Calculations on substitutional Pb in A7 Sb (1/32 substitution) with PBE yield an a of 4.366 Å, a c lattice constant of 11.61 Å, an average distance from the dopant site to its 3 nearest neighbors of 3.048 Å and a volume change per atom of -0.025 %.
Calculations on an AlNZr2(10-10) slab [P6_3/mmc, #194] (14.0 Å thick film) with PBEsol yield a DOS within ~0.2 eV of E_F of 0.590 states/eV per atom.
With vdW-DF-cx, we obtain for a Cu3Sn(0001) slab [P6_3/mmc, #194] (6.4 Å thick film) an electron work function of 4.68 eV.
With PBE+D3(BJ), we obtain for a sheet of BiS3Sb [Cm, #8] (layer number N = 1) (remark: doubtful) a VBM depth below vacuum of 6.24 eV.